[HSE] NaBaV3O9 (P-6c2): theoretical band gap E_g = 4.63 eV
[vdW-DF3-opt2] InSCl (P2₁/m, no. 11): E_f = -0.89 eV/atom
[linear response in PBEsol] SrCaAl₂Ge₂ (P6̄m2, no. 187): electron-phonon coupling parameter λ_el-ph = 0.48
[r²SCAN+D3] 1T-Nb₂CS₂ (P3̄m1, no. 164): E_f = -1.04 eV/atom
[r²SCAN] IrSbP (P2₁/c, no. 14): net magnetic moment μ = 0.00 μ_B/atom
[strained cells' levels (r²SCAN, without spin-orbit coupling)] BaMgCdAs₂ (P3m1, no. 156), temperature: 300, bands: hse06, carriers: electrons, doping: 19: electron deformation potential = 3.0 eV
[r²SCAN] K3TaO4 (P-62m): net magnetic moment μ = 0.00 μ_B/atom
[r²SCAN] AgCuZnO₄ (Imma, no. 74): density = 5.88 g/cm³, energy relative to competing phases = 124 meV/atom, cohesive energy (E_coh) = 3.44 eV/atom